* triclinic C12H8N6O2S2 (P-1): HSE06 theoretical band gap 1.43 eV
* tetragonal Cd5PoS4 (I-4m2): HSE06 theoretical band gap 0.56 eV
* monoclinic Ba2ScNpO6 (C2/m): HSE06 theoretical band gap 2.77 eV
* melilite-type Ba2MnSi2O7: HSE06 theoretical band gap 4.40 eV
* BaCa3Au4 (P4/mmm): r2SCAN theoretical band gap 0.00 eV
* monoclinic Na2Cr2US6 (C2/m): HSE06 theoretical band gap 1.75 eV
* tetragonal MgNiCu2 (P4/mmm): r2SCAN theoretical band gap 0.00 eV
* tetragonal Sr2Pd3AgIn4 (P-4m2): r2SCAN theoretical band gap 0.00 eV
* tetragonal RbMgBi (P4/nmm): r²SCAN+rVV10 theoretical band gap 0.85 eV
* hexagonal ZrCuZn (P-6m2): r2SCAN theoretical band gap 0.00 eV
* trigonal BaInIrO6 (P312): HSE06 theoretical band gap 0.94 eV
* orthorhombic BaZn2AlSi (Imm2): r2SCAN theoretical band gap 0.00 eV